Within DFT (r2SCAN), monoclinic Cu₂MgSiTeSe₃ (space group Cm, no. 8) is found to have a c_v at 298 K of 0.341 J/(g K).
Within DFT (r2SCAN), rhombohedral SrSnF₆ (space group R3̄, no. 148) is found to have a c_v at 298 K of 0.532 J/(g K).
YCo3O6 (space group C2/m) was studied in r2SCAN+U, where its c_v at 298 K equals 0.475 J/(g K).
rhombohedral MgIn₂SnO₆ (space group R3, no. 146) was studied in DFT (r2SCAN), where its c_v at 298 K equals 0.410 J/(g K).